Q: What does r²SCAN with spin–orbit coupling give for BiScO4 (space group P2/c)?
A: The undoped Seebeck coefficient (best conducting, 900 K) is -781 μV/K, the undoped Seebeck coefficient (second, 900 K) is -803 μV/K and the undoped Seebeck coefficient (third, 900 K) is -544 μV/K.

Task: estimate the DFT-r2SCAN result for Na3AgS2 (space group Ibam) (at 300 K).
Answer: lattice thermal conductivity within one 100 nm grain (a) 1.4 W/(m K), lattice thermal conductivity within one 100 nm grain (b) 1.3 W/(m K) and lattice thermal conductivity within one 100 nm grain (c) 1.3 W/(m K)

Q: What does r²SCAN+rVV10 give for KHCO3 (space group P21/c)?
A: The mean phonon frequency (K) is 137 cm-1, the mean phonon frequency (H) is 1679 cm-1, the mean phonon frequency (C) is 999 cm-1 and the mean phonon frequency (O) is 494 cm-1.

Task: estimate the r²SCAN+U result for rhombohedral Cr1 F6 Zn1 (space group R-3).
Answer: rms displacement along one axis at 298 K (Zn) 0.098 Å, rms displacement along one axis at 298 K (Cr) 0.084 Å and rms displacement along one axis at 298 K (F) 0.117 Å

Q: What does HSE06 with spin–orbit coupling give for electrons in trigonal In1 S3 Si1 (space group P-31m)?
A: The Seebeck coefficient at 900 K (doping 1e+18 per cm³) is -471 μV/K, the Seebeck coefficient at 900 K (doping 1e+19 per cm³) is -281 μV/K and the Seebeck coefficient at 900 K (doping 1e+20 per cm³) is -150 μV/K.

Task: estimate the DFT-r2SCAN result for orthorhombic Ba2 O5 Sc2 (space group Pbam).
Answer: highest polar longitudinal frequency 730 cm-1

Task: estimate the HSE06 with spin–orbit coupling result for holes in MgAl2O4 (space group Cmcm).
Answer: highest power factor over relaxation time (300 K) 22 ×10¹⁰ W/(m K² s), highest power factor over relaxation time (600 K) 45 ×10¹⁰ W/(m K² s) and highest power factor over relaxation time (900 K) 58 ×10¹⁰ W/(m K² s)

Q: What does r²SCAN with spin–orbit coupling give for tetragonal Cu2 Te4 W1 (space group I-42m) (remark: The undoped crystal's own electrons and holes change the coefficient by 10 μV/K or more up to 10¹⁸ per cm³ at 600 K and up to 10¹⁹ at 900 K, and the second set's often at heavier doping and lower temperature too. Those values hang on the gap, and on giving electrons and holes the same relaxation time. r2SCAN usually makes a gap too narrow. HSE06 gives these bands a gap of 0.95 eV)?
A: The undoped Seebeck coefficient (300 K) is 513 μV/K, the undoped Seebeck coefficient (600 K) is 320 μV/K and the undoped Seebeck coefficient (900 K) is 242 μV/K.

Task: estimate the DFT-r2SCAN result for BaCuAl2 (space group Cmcm).
Answer: resistivity at 300 K (a) 23 μΩ cm, resistivity at 300 K (b) 52 μΩ cm and resistivity at 300 K (c) 21 μΩ cm

Task: estimate the DFT-PBEsol result for monoclinic C1 N3 Ti4 (space group P2/c).
Answer: superconducting temperature at other mu star (0.10) 5.4 K and superconducting temperature at other mu star (0.16) 1.6 K

Task: estimate the r²SCAN and r²SCAN+rVV10 result for cubic perovskite barium zirconium sulfide.
Answer: electronic permittivity 8.58, ionic permittivity 220, refractive index 2.93, birefringence 0.000, reflectance below the gap 0.241 and electronic polarisability 21.6 Å³ per formula unit

Q: What does DFT-HSE06 give for triclinic Ca1 Ge1 O5 Zr1 (space group P-1)?
A: The electronic permittivity is 3.45, the refractive index is 1.86, the birefringence is 0.083, the reflectance below the gap is 0.090 and the electronic polarisability is 11.4 Å³ per formula unit.

Task: estimate the r²SCAN+rVV10 and r²SCAN result for tetragonal tungsten oxytetrafluoride (space group I4).
Answer: electron Frohlich coupling 5.90 and mean longitudinal polar phonon 63 meV

Task: estimate the r²SCAN+rVV10 result for monoclinic erbium chloride (space group C2/m) (evaluated at temperature T = 300 K).
Answer: frequency below which heat is carried (50%) 29 cm-1 and frequency below which heat is carried (90%) 98 cm-1

Q: What does DFT-r2SCAN give for monoclinic Ca1 O6 Sr5 (space group C2/m) (evaluated at temperature T = 600 K)?
A: The frequency below which heat is carried in 100 nm grains (50%) is 76 cm-1 and the frequency below which heat is carried in 100 nm grains (90%) is 167 cm-1.

Q: What does DFT-r2SCAN give for tetragonal Hf2 O6 Ti1 (space group P4_2/mnm)?
A: The strongest infrared line is 183 cm-1, the strongest infrared line's intensity is 4760 km/mol, the total infrared intensity is 14633 km/mol and the highest polar longitudinal frequency is 753 cm-1.